DFT results

| crystal | system | theory | remark | result |
|---|---|---|---|---|
| W(110) precovered with 0.5 ML O in threefold hollow sites (2×1), with 14.2 Cl/nm² then adsorbed | reaction HCl(g) → Cl(surface) + 1/2 H2(g), A = 1.13 nm² per surface cell | rev-vdW-DF2//r²SCAN+rVV10 | r2SCAN+rVV10 missed its lab check; a rebuilt layer, which a real surface needn't reach | mean reaction energy (from zero up to this coverage) -0.55 eV |
| MgO (100) surface, no adsorbates | reaction MgCl2* + en(g) → MgCl2(en)* (en = ethylenediamine) at a top Mg atom (originally bonded to 5 O), A = 1.41 nm² per surface cell | RPBE//r²SCAN+rVV10 | not checked against measurements; a state may be metastable | reaction energy of the ligand's uptake -0.44 eV |
| ferroelectric o-phase (Pca21) ZrO2 (001) layer between two grounded Ta-terminated TaC (111) contacts | 8-cation-layer film, NaCl-type TaC coherently strained to it, single domain, atomically abrupt interfaces, cubic fluorite as the polarization reference | LDA on r²SCAN+rVV10 geometries | the same calculation in r2SCAN+rVV10 missed its lab check; includes any change in the interface's bonding | change in the electron barrier on polarization switching (pointing away from the electrode minus toward it) -0.72 eV |
| a single Bi adatom on Si(111), with one F on each top Si atom | - | DFT (PBEsol) | the same calculation in r2SCAN+rVV10 missed its lab check on metal adatoms; the adatom is metastable, as it's lower once it enters or rearranges the surface; an idealized termination | adsorption energy from the free atom (negative if bound) -0.061 eV |
| O adsorbed on clean ZrN(100), coverage 28.6 nm⁻² | A = 0.84 nm² per surface cell | r²SCAN+rVV10 | a rebuilt layer, which a real surface needn't reach; its electronic state is in doubt; the slab may be too thin | mean Bader charge (added O bonded to 3 Zr) -1.35 e; mean O-Zr bond length (added O bonded to 3 Zr) 2.143 Å |
| 4H-SiC | complex formed by a Ti dopant on a Si site and a Be dopant on a Si site (Ti_Si–Be_Si), 4H polytype, charge 0, spin 1, on the hexagonal site of Si and the quasi-cubic site of Si, about Cs symmetry, nucleus: C with 3 Si at 1.86 to 1.87 Å and 1 Be at 2.05 Å, with the most spin, mean of 2 alike | HSE06 hybrid DFT | - | isotropic ¹³C hyperfine coupling a 29.2 MHz; axial ¹³C hyperfine coupling b (A∥ = a + 2b) 20.0 MHz; net spin on the atom (in its Voronoi cell) 0.438 electrons; net s spin on the atom (in its PAW sphere) 0.016 electrons; net p spin on the atom (in its PAW sphere) 0.240 electrons |
| SiCl4(ads) → SiCl3(ads) + Cl(ads) on CoSi2(111) (Si termination, Si precoverage 16.1 nm⁻²) | lateral cell area: 1.12 nm² | optB88-vdW//rev-vdW-DF2 | the same calculation in rev-vdW-DF2 missed its lab check on clean surfaces' barriers; it binds differently on the clean surface | energy of the transition state less that on the clean surface, both relative to the gas -0.34 eV |
| Ta diffusion in fcc Rh (bulk) | - | RPBE | the same calculation in r2SCAN missed its lab check | migration barrier of the pair of substitutional Ta and a vacancy on Rh sites 1.86 eV |
| an As vacancy near the interface of HfO2 on In-terminated InAs(001) | 8.1 Å into the InAs from interface 1, the upper cation-terminated (001) face of InAs against HfO2, at a site bonded to 4 In | HSE06 hybrid DFT | one site in one model; one charge is only metastable; this method missed its lab check | vertical level above valence band of InAs (charge +1 to 0) 1.08 eV; relaxation energy after the vertical transition (charge +1 to 0) 0.32 eV; vertical level above valence band of InAs (charge 0 to +1) 0.31 eV; relaxation energy after the vertical transition (charge 0 to +1) 0.45 eV; mass-weighted displacement ΔQ between the charge states (+1/0) 10.9 amu^½ Å |
| AlN | complex formed by a Zn dopant on an Al site and an O dopant on a N site (Zn_Al–O_N), charge +1, spin 1/2, about Cs symmetry, nucleus: N with 3 Al at 1.91 Å and 1 Zn at 2.13 Å, with the most spin | r²SCAN on HSE06 geometries | - | quadrupole coupling eQVzz/h of ¹⁴N 4.08 MHz; net spin on the atom (in its Voronoi cell) 0.413 electrons |
| amorphous In-Ga-O with In:Ga = 1:2 | O atom (bonded to 2 In and 1 Ga; 3.94 Å from the defect) at an O vacancy holding two H (charge 0; as two H on metals; the missing O was bonded to 3 Ga; nearest metals Ga at 1.9 Å, Ga at 2.3 Å, Ga at 2.4 Å, Ga at 2.9 Å and Ga at 3.0 Å) | HSE06 on r²SCAN geometries | such values missed their lab check; a learned potential made the glass | quadrupole coupling C_Q of ¹⁷O 4.58 MHz |
| BAs:Be (F-43m, [Be] = 1.1×10²¹ cm⁻³, 3.12% of the B sublattice) | non-SOC calculation, ordered array of neutral impurities, host at its undoped r2SCAN lattice constants | HSE06 on r²SCAN geometries | this method missed its lab check | calculated change in the band gap on doping (between the host-like band edges) -0.088 eV |